crystal; system; functional; remark; result
oxygen vacancy with incorporated sulfur near the interface between amorphous Al₂O₃ and the amorphous InGaZn₄O₇ beneath it; z = 0.2 Å into amorphous Al₂O₃, with z = 0 at interface 1; TASK; "one site in one model; one charge is only metastable; the glass itself may hold the carrier; includes a wider rearrangement of the stack; the same calculation in HSE06 missed its lab check"; (+3/+2) charge transition level above the a-InGaZn₄O₇ VBM -0.83 eV
oxygen vacancy with 2 incorporated hydrogen atoms near the interface of amorphous HfO₂ on amorphous InGaZn₄O₇; z = 0.6 Å into amorphous InGaZn₄O₇, with z = 0 at interface 1; r²SCAN; "one site in one model; a metastable level in HSE06; the glass itself may hold the carrier; the same calculation in HSE06 missed its lab check"; (+1/0) charge transition level above the a-InGaZn₄O₇ VBM 0.88 eV